Simulation summary

orthorhombic W-Mo compound WMo2(100) slab (Fmmm), 7.8 Å thick by WC -> WF 3.75 eV